crystal & space group & theory & remark & alloy formation enthalpy from the P41212 parent compounds TeO$_{2}$ and SeO$_{2}$ [meV atom⁻¹] \\
\hline
TeSe$_{3}$O$_{8}$ & C2, monoclinic & DFT-r2SCAN & doubtful: the cell and its end members may not have kept one structure & -11.15 \\